Crystal	Space group	Case	Functional	Remark	Result
amorphous oxide of Ga and Zn in the atomic ratio 1:5	-	O atom (neighbours Ga at 1.90 Å (which has 4 O), Ga at 2.02 Å (5 O), Zn at 2.06 Å (4 O), Zn at 2.12 Å (4 O); 3.36 Å from the defect) at an O vacancy (charge +2; the missing O was bonded to 1 Ga and 2 Zn; nearest metals Zn at 1.8 Å, Zn at 1.8 Å, Ga at 2.9 Å, Zn at 3.1 Å and Zn at 3.5 Å)	DFT (r2SCAN)	not checked against measurements; a learned potential made the glass; without the cell's charged background, about 0.2 eV higher per unit of positive charge; with the core hole its sign may differ	initial-state chemical shift of the O 1s binding energy from its mean in the defect-free film 0.51 eV; initial-state O 1s core-level shift (CLS) from the same atom's binding energy in the pristine structure 0.92 eV
m-HfO₂	-	nearest-neighbor W_Hf–Hᵢ pair, total magnetization (μB): 2 for q = +1, 1 for q = 0, metastable minimum for q = +1	hybrid DFT (HSE06)	a lower electronic state was found; one vibration describes it poorly; such values missed their lab check	Huang–Rhys factor S for relaxation in charge state +1 from the geometry of charge state 0 30; effective phonon energy ħΩ in charge state +1, along the +1/0 configuration coordinate 100 meV; Huang–Rhys factor S for relaxation in charge state 0 from the geometry of charge state +1 27; effective phonon energy ħΩ in charge state 0, along the +1/0 configuration coordinate 87 meV
vanadium on In's site in free-standing monolayer InSe	-	-	rev-vdW-DF2	a lower bound, as the guest's own compounds aren't counted; not checked against measurements	neutral defect formation energy (In-rich, V from bcc V) 1.14 eV; neutral defect formation energy (Se-rich, V from bcc V) 0.26 eV
bare Ir(111)	-	ordered monolayer of the phosphonic acid C2H7O3P (R-PO(OH)2 → RPO3H* + ½ H2, R = ethyl), 3.93 molecules per nm², 1 per cell	rev-vdW-DF2	-	average number of bonds anchoring the adsorbate to the surface 2 per molecule; bond length ⟨r(O_mol–Ir_surf)⟩ 2.16 Å
a 6-layer stack of WS2 in AbA BcB CaC AbA CaC BcB stacking	-	sites lettered from the bottom, anions in capitals	optB86b-vdW	not checked against measurements; this method probably binds layers somewhat too strongly	interlayer binding energy E_b per interface 25.14 meV/Å²
isolated slab with 6 metal-atom layers built from bulk P21/c Hf₀.₅Zr₀.₅O₂ in the (001) orientation	-	Hf and Zr in alternate planes, 2×1 cell, bare, doped with 1 Ge for Hf per 53 Å² cell, dopants in the second cation layer at the face with the lower vacuum level before doping	r2SCAN+rVV10	not checked against measurements	mean change on doping in the bond vectors of cation layer 1, counted from the face with the higher vacuum level before doping 0.01 Å; mean change on doping in the bond vectors of cation layer 2, counted from the face with the higher vacuum level before doping 0.01 Å; mean change on doping in the bond vectors of cation layer 3, counted from the face with the higher vacuum level before doping 0.03 Å; mean change on doping in the bond vectors of cation layer 4, counted from the face with the higher vacuum level before doping 0.08 Å; mean change on doping in the bond vectors of cation layer 5, counted from the face with the higher vacuum level before doping 0.20 Å; mean change on doping in the bond vectors of cation layer 6, counted from the face with the higher vacuum level before doping 0.15 Å
initially bare Cu2O(111), after adsorbing 2.4 HBr per nm²	-	1.24 nm² cell	r2SCAN+rVV10	a rebuilt layer, which a real surface needn't reach	⟨q_Bader⟩ before modification, surface Cu sites taking up 1 added Br 0.32 e; mean net atomic charge (Bader) after modification, surface Cu with 1 added Br neighbors 0.51 e; mean length of the intact back bonds to Cu, O before the modification (surface Cu bonded to 1 Br of the added atoms) 2.373 Å; mean length of the intact back bonds to Cu, O after the modification (surface Cu bonded to 1 Br of the added atoms) 2.557 Å
(0001) slab in vacuum with 7 cation layers cleaved from bulk wurtzite AlN (space group P6_3mc)	-	2×2 supercell, 3 OH⁻ added on the face P points toward and 3 H⁺ on the opposite face, 1 substitutional Ga_Al per 33 Å² in the outermost cation layer of the face P points toward	r2SCAN+rVV10	not checked against measurements	solution energy (taking up wurtzite GaN and giving off wurtzite AlN) 0.067 eV per Ga
amorphous In-Ga-Zn oxide (In:Ga:Zn = 10:1:1)	-	In atom (bonded to 5 O; to 6 O without the defect; 2.12 Å from the defect) at an O vacancy (charge 0; the missing O was bonded to 4 In; nearest metals In at 1.4 Å, In at 2.1 Å, In at 2.2 Å, In at 2.5 Å and In at 3.8 Å)	LAK on r2SCAN geometries	such values missed their lab check, which had only other elements; a learned potential made the glass; it may ionize in a larger cell; the sign means little, as η is near 1	C_Q(¹¹⁵In) -143 MHz
the reaction Ru(CO)4* → Ru(CO)3* + CO* on Ru(0001) precovered with 3.9 CO per nm²	-	1.02 nm² cell	RPBE//rev-vdW-DF2	a ligand is bound by another atom than usual; an adsorbed state may be short-lived; the barrier may be far too high, as the top wasn't joined to the reactant; no saddle, as the path falls straight to the products; the top lies below the separated reactants or products	E_a along the proposed path (from the adsorbed reactant) -0.15 eV
Ru substituting for Si at the tetragonal WSi₂(110)/Ti-terminated TiN(111) coincidence interface	-	area per solute 0.71 nm², supercell with 4:9 surface cells, rotation angle 0.2°, in-plane strains in TiN of 1.2% and 0.4%	DFT (r2SCAN)	not checked against measurements; an idealized interface, with no sites tried inside the TiN; the conductor would break within itself first	ΔE_seg (substitutional site in bulk WSi₂ → TiN fracture surface, < 0 if bound) -1.70 eV
the reaction SiH3Cl* → SiH2Cl* + H* on Si-terminated IrSi(011) (axes b < a < c) precovered with 19.1 Ir per nm²	-	1.57 nm² cell	RPBE//rev-vdW-DF2	an adsorbed state may be short-lived; the saddle is mainly another motion than the bond's breaking	E_a of the reverse step, with the products adsorbed apart as the reference 1.90 eV
Ge(100)(2×1) with two H atoms per dimer (one on each Ge)	-	etch step (*Ge)2GeCl2 → the surface without it + GeCl2(g) (GeCl2 leaving; once the site has reacted with 1 HCl), supercell cross-section 1.28 nm²	r2SCAN+rVV10	the saddle may be that of another motion	Ge-Ge distance at the transition state (a bond that the reaction breaks, shorter of two) 3.39 Å; Ge-Ge distance at the transition state (a bond that the reaction breaks, longer of two) 4.97 Å
monoclinic O₂Zr	P2₁/c, No. 14	nearest-neighbor Ca_Zr–N_O pair, charge +2, spin 1/2, on the O site with 3 Zr at a mean 2.09 Å, about C1 symmetry, nucleus: Zr with 7 O at 2.04 to 2.49 Å, 3.41 Å from the atom with the most spin	hybrid DFT (HSE06)	the isotropic part is numerically unsure by about 3 MHz; the isotropic part lacks core polarization	a_iso(⁹¹Zr) -6.92 MHz
polar orthorhombic (Pca21) HfO2 with La on 6.25% of the cation sites and V on 6.25% of the cation sites	-	stress-free, one quasi-random Hf28La2V2O64 cell, single domain, axis 1 the long one and 3 along the polarization as counted from fluorite	r2SCAN+rVV10	not checked against measurements; functionals disagree widely	e33 piezoelectric coefficient -1.33 C m⁻²
the reaction SiH3Cl* → SiH3* + Cl* on Si-terminated NiSi2(111) precovered with 9.5 Cl per nm²	-	1.15 nm² cell	r2SCAN+rVV10//rev-vdW-DF2	the same calculation in rev-vdW-DF2 missed its lab check on clean surfaces' barriers; the surface itself rearranges; the layer rearranges into a higher form than its reference, and a lower one may exist; it binds differently on the clean surface	E_TS(covered) − E_TS(clean), both relative to the gas phase 2.77 eV